Calculated properties

Compound; Method; Remark; Binding energy of the free neutral atom to the sheet (positive if bound) [eV]
an adatom of P on free-standing monolayer 2H-MoTe2; rev-vdW-DF2; not checked against measurements; 0.82
in-layer Cl interstitial in free-standing BiOCl monolayer; r2SCAN+rVV10; "the same atoms are lower as another defect; not checked against measurements"; -3.53
Cl adatom on free-standing monolayer 2H-WSe2; r2SCAN+rVV10; not checked against measurements; 0.98
an adatom of Al on free-standing monolayer 2H-MoS2; rev-vdW-DF2; "depends on the cell's size; a carrier spreads over the cell; not checked against measurements"; 1.60
isolated Au adatom on an unsupported 1T-SnS2 monolayer; rev-vdW-DF2; not checked against measurements; 2.02
an adatom of Au on free-standing monolayer WS2 (2H) under 2% biaxial compression; rev-vdW-DF2; not checked against measurements; 0.82
in-layer Co interstitial defect in free-standing ML 2H-MoSe2; rev-vdW-DF2; "the same atoms are lower as another defect; not checked against measurements"; 2.16
an adatom of Al on free-standing monolayer InSe; r2SCAN+rVV10; "depends on the cell's size; the same atoms are lower as another defect; not checked against measurements"; 1.28
tungsten ad-atom on a free-standing WSi2N4 sheet one layer thick; HSE06; not checked against measurements; 0.02
isolated H adatom on an unsupported 1T-ZrSe2 monolayer; HSE06; "depends on the cell's size; not checked against measurements"; 1.25
isolated F adatom on an unsupported 1T-ZrS2 monolayer; r2SCAN+rVV10; "depends on the cell's size; not checked against measurements"; 2.56
isolated Sb adatom on an unsupported 1T-HfS2 monolayer; rev-vdW-DF2; not checked against measurements; 0.84